DFT results

HfZrTi2O8 in P422, -1.5% uniaxial strain along [110]
functional: SCAN
remark: doubtful
hole eff. mass (directional harmonic avg.): 1.842 mₑ

hexagonal LaH₃O₃
functional: DFT (PBE)
hole eff. mass (directional harmonic avg.): 1.069 mₑ

WMoSe3Te in P3m1, -3.6% biaxial strain in the (0001) plane
functional: r2SCAN+D3(BJ)
hole eff. mass (directional harmonic avg.): 2.982 mₑ
strain energy: 40.71 meV atom⁻¹
mean in-plane normal stress in the tension-positive convention: -8.786 GPa

triclinic ordered TiSi₀.₅Ge₀.₅N₂O in #1, ε_biax = +0.5% in the (001) plane
functional: DFT (PBE)
remark: doubtful
hole eff. mass (directional harmonic avg.): 1.783 mₑ

CaPbHf2O6 in P4/mmm
functional: r2SCAN meta-GGA
remark: doubtful
hole eff. mass (directional harmonic avg.): 1.833 mₑ

orthorhombic KYTi₂O₆ in #38
functional: DFT (PBEsol)
hole eff. mass (directional harmonic avg.): 1.299 mₑ

monoclinic HfWO₅ in #9
functional: DFT (PBE)
remark: doubtful
hole eff. mass (directional harmonic avg.): 3.649 mₑ

Ag2SnF6 in P-31m
functional: DFT (PBE)
remark: doubtful
hole eff. mass (directional harmonic avg.): 3.038 mₑ

calcite-type gallium borate, ε_biax = -1.2% in the (0001) plane
functional: DFT (PBEsol)
remark: doubtful
hole eff. mass (directional harmonic avg.): 1.336 mₑ

tetragonal titanium orthosilicate in #109, ε_biax = -0.75% in the (100) plane
functional: DFT (PBE)
hole eff. mass (directional harmonic avg.): 1.662 mₑ
strain energy: 2.106 meV atom⁻¹
mean in-plane normal stress in the tension-positive convention: -4.721 GPa

rhombohedral ordered K₀.₅Li₀.₅NbO₃ in #160, ε_biax = +0.8% in the (0001) plane
functional: DFT (PBE)
remark: doubtful
hole eff. mass (directional harmonic avg.): 2.333 mₑ

zinc-blende Si₀.₅Ge₀.₅, ε_biax = +0.75% in the (001) plane
functional: DFT (PBE)
hole eff. mass (directional harmonic avg.): 0.123 mₑ
strain energy: 1.128 meV atom⁻¹
mean in-plane normal stress in the tension-positive convention: 1.055 GPa